Computed values

Ba2IrO6 (110) in Fm-3m, 5.7 Å thick film | PBEsol | calculated band gap Eg 0.00 eV
Pb2CdS3 (001) in Immm, 18.2 Å thick film | PBEsol | ionization energy 4.29 eV